Compound, Space group, System, Functional, Result
K3LuF6, Ia-3, -, r2SCAN+rVV10, computed Eg 5.55 eV
MgInAlS4, "Pnma, no. 62", -, r2SCAN+rVV10, V/N 20.9 Å3/atom
NaTaTe2, "P6_3/mmc, no. 194", -, r2SCAN+rVV10, V/N 24.8 Å3/atom
TaPt3, "Pmmn, no. 59", -, DFT-r2SCAN, shear modulus G 114 GPa; Young's modulus (Y) 302 GPa
Lu15AlTi8O40, "P1, no. 1", -, r2SCANh, mass density 6.97 g/cm^3; formation energy ΔEcp relative to the most competing phases 83 meV/atom
LiMg2ZnInO5, "Cm, no. 8", "ion: Mn2+, site: Mg", "r2SCAN+U, scaled to measurement", photoluminescence (PL) emission energy of divalent manganese from r2SCAN with a Hubbard U correction 1.73 eV
Mg3ZnTe4, P-43m, -, DFT-r2SCAN, formation enthalpy -0.92 eV atom⁻¹
Hg4SiTe6, "P2_13, no. 198", -, DFT-HSE06, computed Eg 0.43 eV